Computed values

When neutral copper in an interstitial position in CsNbO8P2 (C2/m) (supercell of 36 atoms) is calculated with DD-PBE0 (remark: doubtful: a hybrid seldom loses a moment, so this one has probably kept a false state from its start), the calculated widest gap near the Fermi level is 3.469 eV, the calculated gap between filled and empty levels is 0.000 eV, the net spin moment of the cell is 0.000 μB and the largest spin moment on one atom is 0.253 μB.

We ran HSE06 on cadmium on the calcium site (site 1 of 3) in Ca6OSi2 (P2_1/c) (on 1 of 24 sublattice sites) and found that its calculated widest gap near the Fermi level is 0.420 eV and its calculated gap between filled and empty levels is 0.420 eV.

We ran HSE06 on cobalt on the iron site in Rh2O3(II)-type Fe2O3 (Pbcn) (on 1 of 16 sublattice sites) and found that its calculated widest gap near the Fermi level is 2.240 eV, its calculated gap between filled and empty levels is 2.240 eV, its net spin moment of the cell is 75 μB and its largest spin moment on one atom is 4.188 μB. When undoped Fe2O3 (α, corundum type, R-3c) is measured, the band gap is 2.1 eV.

We ran WC on Al2In5NP6 (Cm) and found that its calculated widest gap near the Fermi level is 0.208 eV and its calculated gap between filled and empty levels is 0.208 eV.